Computed values

Formula & Space group & Case & measured & Method & Result \\
\hline
monoclinic ordered Ta₁.₅Nb₀.₅O₅ & Pm, monoclinic & -1% equibiaxial strain in (001) & - & GGA-PBEsol & strain energy 3.812 meV atom⁻¹; mean in-plane normal stress in the tension-positive convention -4.292 GPa \\
cubic BiI (bismuth(I) iodide) & Fm3̄m, cubic & - & - & LDA (VWN) & DOS within ~0.2 eV of E_F 0.837 states/eV per atom; Fermi-surface average of v_F 10.32 10⁵ m/s \\
monoclinic TiMo₂SnS₈ & C2/m, monoclinic & +1.6% equibiaxial strain in (001) & - & BLYP & theoretical E_gap 0.00 eV \\
ordered Hf₀.₆Zr₀.₄S₂ & - & two-dimensional structure, uniaxial strain of +1.5% parallel to the shortest primitive vector, no Poisson relaxation & - & GGA-PBEsol & theoretical E_gap 1.09 eV \\
monoclinic As₂GaN₃ & Pm, monoclinic & - & - & HSEsol & theoretical E_gap 0.00 eV \\
monoclinic TiMoTe₄ & P2/m, monoclinic & - & - & rev-vdW-DF2 & enthalpy of formation -0.38 eV atom⁻¹ \\
bcc elemental iron & - & - & saturation moment per atom 2.22 μB (from saturation magnetisation) & revPBE & total magnetic moment per atom 2.25 μB/atom \\
tetragonal Y₂InSn₅ & I4/mmm, tetragonal & - & - & MACE-MPA-0 (machine-learned potential) & elastic modulus C44 26.22 GPa; Poisson's ratio (Hill) 0.344; polycrystalline longitudinal sound velocity 3.439 km s⁻¹; transverse acoustic velocity v_T in polycrystalline form 1.677 km s⁻¹; Debye temperature from elastic constants 189.1 K \\